Calculated properties

formula, symmetry, case, functional, remark, defect formation energy [eV]
Ru2TaTi3, P4/mmm, "neutral antisite Ru on the Ti sublattice (RuTi) (8-fold site), 24-atom cell, from the pure elements", DFT (r2SCAN), -, 2.91
CuAu3La2, Pmm2, "neutral antisite Cu on the Au sublattice (CuAu) (next to 3 Au), 24-atom cell, from the pure elements", hybrid DFT (HSE06), doubtful: it includes the strain energy of another functional's geometry, 0.75
NbMo2TiC4, P-1, "neutral C vacancy (VC) (next to 3 Mo, 2 Nb and 1 Ti), 32-atom cell, from the pure elements", DFT (r2SCAN), -, -0.35
Al3RhMg3Si2, P31m, "neutral antisite Rh on the Si sublattice (RhSi), 54-atom cell, from the pure elements", DFT (PBEsol), doubtful, -0.70
RbPS3, Immm, "neutral S vacancy (VS) (3-fold site), 40-atom cell, from the pure elements", PET-OMat-S (machine-learned potential), -, 0.75
ordered Hf0.5Ti0.5Cr2, F-43m, "neutral antisite Cr on the Hf sublattice (CrHf), 24-atom cell, from the pure elements", r2SCAN+rVV10, -, 1.62
NiCa2C2, P-3m1, "neutral C vacancy (VC), 30-atom cell, from the pure elements", r2SCAN+rVV10, doubtful, 1.82
Pt3Nb5O, P63/mcm, "neutral antisite Pt on the Nb sublattice (PtNb) (8-fold site), 36-atom cell, from the pure elements", DFT (PBEsol), doubtful, 0.46
Zn2SrP2, P-3m1, "neutral Zn vacancy (VZn), 30-atom cell, from the pure elements", DFT (PBEsol), -, 2.46
CuBa2F6, Cmce, "neutral F vacancy (VF) (3-fold site), 36-atom cell, from the pure elements", hybrid DFT (HSE06), doubtful: it includes the strain energy of another functional's geometry, 4.73
Co3Y, C2/m, "neutral N interstitial defect (N_i), 36-atom cell, Y-rich", DFT (r2SCAN), doubtful, -0.37
Ga3In3Sc2N8, Cm, "neutral In vacancy (VIn) (site 2 of 3), 32-atom cell, from the pure elements", optPBE-vdW, doubtful: it includes the strain energy of another functional's geometry, 5.66
AlSbSe4, C2/m, "neutral Se self-interstitial (Se_i), 36-atom cell, from the pure elements", r2SCAN+D3(BJ), doubtful: it includes the strain energy of another functional's geometry, 0.11
CaSrNI, P-6m2, "neutral Sr vacancy (VSr), 32-atom cell, from the pure elements", MACE-MPA-0 (machine-learned potential), -, 2.16
ZrTi2SnSe8, C2/m, "neutral Se vacancy (next to 1 Sn, 1 Ti and 1 Zr), 36-atom cell, from the pure elements", r2SCAN-L, doubtful: it includes the strain energy of another functional's geometry, 1.07
Bi4Mg5Sr, P-3m1, "neutral antisite Mg on the Sr sublattice (MgSr), 40-atom cell, from the pure elements", r2SCAN+D3(BJ), doubtful: it includes the strain energy of another functional's geometry, 2.59
CaPdO3, P6322, "neutral O vacancy, 30-atom cell, from the pure elements", hybrid DFT (HSE06), doubtful: it includes the strain energy of another functional's geometry, 2.09
In8PAs3Sb4, R3m, "neutral antisite Sb on the As sublattice (SbAs) (site 2 of 3), 48-atom cell, from the pure elements", DFT (r2SCAN), -, 0.28
PbTi2Ba3O9, P-3m1, "neutral Pb self-interstitial (Pb_i), 30-atom cell, from the pure elements", r2SCAN+rVV10, -, 6.55
ordered In0.5Ga0.5P, R3m, "neutral antisite In on the Ga sublattice (InGa) (site 2 of 4), 48-atom cell, from the pure elements", DFT (r2SCAN), -, 0.16
Sn3In3Au3Pd, P3m1, "neutral In vacancy (VIn) (next to 1 Au, 3 Pd and 6 Sn), 30-atom cell, from the pure elements", DFT (r2SCAN), -, 1.26
Ba4RhO, P2/m, "neutral Rh vacancy, 24-atom cell, from the pure elements", DFT (PBEsol), -, 0.66
Hf4InTe8, R-3m, "neutral In interstitial, 26-atom cell, from the pure elements", optB86b-vdW, doubtful: it includes the strain energy of another functional's geometry, 0.18
HgCdSSe, Pmn21, "neutral S vacancy (VS), 32-atom cell, from the pure elements", MS1, doubtful: it includes the strain energy of another functional's geometry, 1.35